hydroxylated anatase TiO2(001) surface (4.7 terminal OH/nm²), O atom (in C2H4O; bonded to C, and to Ti of the surface) of reacted MeCHO (turned into C2H5O2 (with OH from the slab, on Ti)), areal coverage of 0.78 per square nanometer by PBEsol ΔSCF on r2SCAN+rVV10 geometries (remark: not checked against measurements; the real surface's full reconstruction is left out; other products may be lower) → core-level O 1s binding-energy shift (relative to O bonded to C in gaseous MeCHO) -1.98 eV